DFT results

| formula | case | theory | remark | C_Q (e²qQ/h) of ⁶⁷Zn [MHz] | EFG asymmetry parameter η |
|---|---|---|---|---|---|
| melt-quenched amorphous InGaZnO$_{4}$ (quench rate 3 K/ps) | Zn atom (bonded to 4 O and 1 H; to 4 O without the defect; 1.91 Å from the defect) at an O vacancy holding one H (charge -1; as H on metal; the missing O was bonded to 1 In, 1 Ga and 2 Zn; nearest metals Zn at 1.3 Å, Ga at 1.9 Å, Zn at 1.9 Å, In at 2.6 Å and Ga at 3.2 Å) | r2SCAN | such values missed their lab check; a learned potential made the glass; it may ionize in a larger cell; metals trap two of the electrons, and in HSE06 such forms are almost never as stable as charge +1 | 20.2 | 0.70 |